{"compound": "β-Si3N4 (0001) facet functionalized with NH2 at 6.0/nm² and NH at 6.0/nm²", "system": "Hf atom (in a molecule with no bond to the surface; bonded to 4 N) of intact adsorbed Hf(NEtMe)4, surface coverage 0.67 nm⁻²", "method": "r2SCAN ΔSCF on r2SCAN+rVV10 geometries", "remark": "its lab check passed, but had no case like this; its calibration, in a metal, may not carry over; less sure for a transition metal in a compound", "Hf 4f7/2 core ionization energy (relative to the vacuum level of the surface with no adsorbate, calibrated using one experimental peak) [eV]": 19.66}
{"compound": "hydroxylated (001) surface of monoclinic HfO2 with 7.6 bridging OH groups per nm²", "system": "surface Hf atom (bonded to 6 O, and to O of the adsorbate; 1.0 Å below the adsorbate-free surface's top heavy atom) beside the adsorbed product of the step O-H* + O-MoO2Cl* → (O)2MoO2* + HCl (earlier: MoO2Cl2 binds at O-H and loses Cl as HCl), surface coverage 0.95 nm⁻²", "method": "r2SCAN ΔSCF on r2SCAN+rVV10 geometries", "remark": "its lab check passed, but had no case like this; its calibration, in a metal, may not carry over; the product may have lower forms; less sure for a transition metal in a compound", "Hf 4f7/2 core ionization energy (relative to the vacuum level of the surface with no adsorbate, calibrated using one experimental peak) [eV]": 21.36}
{"compound": "AlN(0001), with OH on three in four of the top Al atoms and H2O on the rest", "system": "Hf atom (in C8H26HfN4; bonded to 4 N, and to O of the surface) of reacted Hf(NMe2)4 (turned into C8H26HfN4 (with H2 from the slab, on O)), coverage 1.00 per nm²", "method": "HSE06 ΔSCF on r2SCAN+rVV10 geometries", "remark": "its lab check passed, but had no case like this; the slab has an unscreened polarization field; the surface is metastable, as it has a lower form; the slab's own field lowers the top's lines by roughly 0.55 eV against the substrate's; its calibration, in a metal, may not carry over; other products may be lower; less sure for a transition metal in a compound", "Hf 4f7/2 core ionization energy (relative to the vacuum level of the surface with no adsorbate, calibrated using one experimental peak) [eV]": 22.08}
{"compound": "hydroxylated monoclinic ZrO2(-111), with 4.5 bridging OH per nm²", "system": "Hf atom (bonded to 4 O, and to 2 O of the surface) of intact adsorbed Hf(OMe)4, coverage 0.75 per nm²", "method": "r2SCAN ΔSCF on r2SCAN+rVV10 geometries", "remark": "its lab check passed, but had no case like this; its calibration, in a metal, may not carry over; a bond of the surface opens; less sure for a transition metal in a compound", "Hf 4f7/2 core ionization energy (relative to the vacuum level of the surface with no adsorbate, calibrated using one experimental peak) [eV]": 20.93}